{"formula": "gallium(III) nitride", "case": "V_N–V_Ga pair, charge +2, spin 1, about Cs symmetry, nucleus: Ga with 4 N at 1.87 to 1.97 Å, 4.67 Å from the atom with the most spin", "xc": "HSE06", "remark": "the isotropic part lacks core polarization", "gallium-69 contact hyperfine constant [MHz]": -10.9, "b(⁶⁹Ga) (axial hf term, A∥ = a + 2b) [MHz]": 0.86}